First-principles data

[r2SCAN+rVV10] F-substituted a-InGaZnO4 (initially bare, 6.0 O nm⁻² replaced, 2 F for each), reaction O(surface) + F2(g) → 2 F(surface) + 1/2 O2(g), in-plane supercell area: 1.16 nm2 (remark: not checked against measurements; one patch of a glass that a learned potential made): coverage-averaged reaction energy, 0 → this coverage = -5.04 eV
[rev-vdW-DF2//r2SCAN+rVV10] originally pristine β-phase Si3N4(10-10) surface that has adsorbed 0.8 HF per square nanometer, reaction HF(g) → HF(surface, split or whole), in-plane supercell area: 1.32 nm2 (remark: not checked against measurements; a rebuilt layer, which a real surface needn't reach): coverage-averaged reaction energy, 0 → this coverage = -4.44 eV
[r2SCAN+rVV10] initially clean TiN(100) after adsorption of 5.6 Cl atoms per nm², reaction 1/2 Cl2(g) → Cl(surface), in-plane supercell area: 0.71 nm2 (remark: not checked against measurements): coverage-averaged reaction energy, 0 → this coverage = -2.61 eV, mean energy of reaction for raising the coverage from 2.8 per nm² to this value = -2.48 eV
[rev-vdW-DF2//r2SCAN+rVV10] Cl-covered Cu(111) at a coverage of 1.5 Cl atoms/nm², starting from the clean surface, reaction HCl(g) → Cl(surface) + 1/2 H2(g), in-plane supercell area: 0.66 nm2 (remark: r2SCAN+rVV10 missed its lab check): coverage-averaged reaction energy, 0 → this coverage = -1.05 eV
[HSE06//r2SCAN+rVV10] initially bare Ge(100), with buckled dimers (p(2×2)), after adsorbing 9.4 F per nm², reaction HF(g) → F(surface) + 1/2 H2(g), 1.28 nm² cell (remark: r2SCAN+rVV10 missed its lab check on metals; a rebuilt layer, which a real surface needn't reach): coverage-averaged reaction energy, 0 → this coverage = -0.59 eV
[rev-vdW-DF2//r2SCAN+rVV10] initially clean RuAl(110) after adsorption of 16.0 Br atoms per nm², reaction HBr(g) → Br(surface) + 1/2 H2(g), in-plane supercell area: 1.00 nm2 (remark: r2SCAN+rVV10 missed its lab check; a rebuilt layer, which a real surface needn't reach; r2SCAN+rVV10's magnetism here may be an artefact): coverage-averaged reaction energy, 0 → this coverage = -0.88 eV
[HSE06//r2SCAN+rVV10] Si(111), with one H on each top Si atom, after replacing 5.2 H per nm² by Br, reaction H(surface) + HBr(g) → Br(surface) + H2(g), 1.15 nm² cell (remark: r2SCAN+rVV10 missed its lab check on metals): coverage-averaged reaction energy, 0 → this coverage = -0.64 eV, mean energy of reaction for raising the coverage from 2.6 per nm² to this value = -0.55 eV
[RPBE//r2SCAN+rVV10] α-quartz SiO2(0001) with 9.7 geminal silanols per nm², after replacing 9.7 OH per nm² by Cl, reaction OH(surface) + HCl(g) → Cl(surface) + H2O(g), in-plane supercell area: 1.44 nm2 (remark: not checked against measurements; a rebuilt layer, which a real surface needn't reach): coverage-averaged reaction energy, 0 → this coverage = 0.55 eV, mean energy of reaction for raising the coverage from 6.3 per nm² to this value = 0.77 eV